Computed values

1. zircon (ZrSiO₄), Hᵢ defect, q = -1, point group C_2h: RPBE at r2SCAN's lattice mean distance from H to 2 Si neighbours (for the defect's H) 1.613 Å